First-principles data

K3ZrIr2O9 (space group P63/mmc) by r²SCAN => first moment of the normalized potassium partial phonon density of states 133 cm^-1, first moment of the normalized zirconium partial phonon density of states 191 cm^-1, first moment of the normalized iridium partial phonon density of states 198 cm^-1, first moment of the normalized oxygen partial phonon density of states 409 cm^-1